Calculated properties

r²SCAN+rVV10 predicts that LiBeP (R3m, #160) has a net spin moment of 0.0 μ_B/atom.